hybrid DFT (HSE06) gives a neutral Zr interstitial (Zr_i) in Zr7In in Fm-3m, cubic (supercell size: 32 atoms) a density of states within about 0.4 eV of the Fermi level of 0.983 states/eV per atom. vdW-DF2 gives Ta on the Ca site (Ta_Ca) in CaCu2O3 in Pmmn, orthorhombic (substitution level 1/8) a density of states within about 0.4 eV of the Fermi level of 0.344 states/eV per atom. DFT (r2SCAN) predicts that a neutral Au vacancy (V_Au) (14-fold site) in Au10Zn2Bi in P-1, triclinic (supercell size: 26 atoms) has a density of states within about 0.4 eV of the Fermi level of 0.316 states/eV per atom. hybrid DFT (HSE06) predicts that LaCoBC in P4/nmm has a density of states within about 0.4 eV of the Fermi level of 0.368 states/eV per atom, a spin polarisation near the Fermi level of -49.11 % and a largest spin moment on one atom of 1.659 μB. DFT (r2SCAN) predicts that neutral antisite As on the Cu sublattice (As_Cu) (site 2 of 2) in Zr2Cu2GeSiAs2 in P-4m2, tetragonal (supercell size: 32 atoms) has a density of states within about 0.4 eV of the Fermi level of 0.257 states/eV per atom. hybrid DFT (HSE06) predicts that HfTi7Mo6 in Pm, monoclinic has a density of states within about 0.4 eV of the Fermi level of 1.016 states/eV per atom. rVV10 predicts that a neutral S vacancy (V_S) (site 6 of 10) in NbW4S10 in Cm, monoclinic (supercell size: 30 atoms) has a density of states within about 0.4 eV of the Fermi level of 0.285 states/eV per atom. DFT (r2SCAN) predicts that a neutral Nb vacancy (V_Nb) in TaNbRu6 in I4/mmm, tetragonal (supercell size: 32 atoms) has a density of states within about 0.4 eV of the Fermi level of 1.115 states/eV per atom. TM gives Pt substituting for Ni in marcasite-type NiSe2 in Pnnm (1 in 8) a density of states within about 0.4 eV of the Fermi level of 0.665 states/eV per atom. TASK predicts that Ir2CoPt in P4mm, tetragonal has a density of states within about 0.4 eV of the Fermi level of 1.004 states/eV per atom, a spin polarisation near the Fermi level of -19.76 % and a largest spin moment on one atom of 2.132 μB. hybrid DFT (HSE06) gives neutral antisite Ca on the Cu sublattice (Ca_Cu) (4-fold site) in Ca2Cu3ZnGe4 in P-4m2, tetragonal (supercell size: 30 atoms) a density of states within about 0.4 eV of the Fermi level of 0.266 states/eV per atom. DFT (r2SCAN) gives Au on the Pd site (Au_Pd) in SrPd4Al8 in C2/m, monoclinic (substitution level 1/8) a density of states within about 0.4 eV of the Fermi level of 0.251 states/eV per atom. BEEF-vdW gives Zn on the Si site (Zn_Si) (site 2 of 3) in beta′-Mg9Si5 (substitution level 1/10) a density of states within about 0.4 eV of the Fermi level of 0.231 states/eV per atom. HISS predicts that Cu on the Co site (Cu_Co) in HfCoSi in P4/nmm, tetragonal (substitution level 1/8) has a density of states within about 0.4 eV of the Fermi level of 0.362 states/eV per atom. DFT (r2SCAN) predicts that a neutral Ta vacancy (14-fold site) in Ta3W4 in I4/mmm (35-atom cell) has a density of states within about 0.4 eV of the Fermi level of 0.627 states/eV per atom. DFT (r2SCAN) gives W on the Ag site (W_Ag) in CuAl2-type AgIn2 (substitution level 1/8) a density of states within about 0.4 eV of the Fermi level of 0.477 states/eV per atom. DFT (r2SCAN) gives neutral antisite As on the Mo sublattice (As_Mo) (site 1 of 2) in K2Mo3As3 in P-6m2, hexagonal (supercell size: 32 atoms) a density of states within about 0.4 eV of the Fermi level of 0.489 states/eV per atom. hybrid DFT (HSE06) gives Ga on the Zn site (Ga_Zn) (next to 10 Zn) in MgNiZn11 in P-1, triclinic (substitution level 1/22) a density of states within about 0.4 eV of the Fermi level of 0.256 states/eV per atom. BEEF-vdW gives Pt3Ga in I4/mcm a density of states within about 0.4 eV of the Fermi level of 0.558 states/eV per atom. hybrid DFT (HSE06) gives a neutral P vacancy (Vac_P) in V3P in Pm-3n, cubic (supercell size: 32 atoms) (remark: doubtful: the average over energy may be far from the value at the Fermi level itself, and can even change the other way) a density of states within about 0.4 eV of the Fermi level of 0.546 states/eV per atom. r2SCAN+SOC predicts that Bi on the Sc site (Bi_Sc) in ScHfZr2N in P2/m, monoclinic (substitution level 1/6) has a density of states within about 0.4 eV of the Fermi level of 0.803 states/eV per atom. hybrid DFT (HSE06) predicts that Ge substituting for Si (5-fold site) in ThOsSi3 in I4mm (16.7% Ge) has a density of states within about 0.4 eV of the Fermi level of 0.270 states/eV per atom. BLYP gives Cu2Ag3PdSn2 in Pm, monoclinic a density of states within about 0.4 eV of the Fermi level of 0.314 states/eV per atom. HISS gives Hf on the Zr site (Hf_Zr) (14-fold site) in Zr3GeN in Cmcm, orthorhombic (substitution level 1/18) a density of states within about 0.4 eV of the Fermi level of 0.331 states/eV per atom.